Computed values

Calculations on a Zn_{Sn} center in rutile SnO2 (charge +1, spin 3/2, about Cs symmetry, nucleus: Zn with 3 O at 1.94 to 1.95 Å, part of the defect, 2.36 Å from the atom with the most spin) with DD-PBE0 on HSE06 geometries (remark: a lower, rearranged state exists) yield a C_Q(⁶⁷Zn) of 26.9 MHz and a Voronoi spin population of the atom of -0.004 electrons.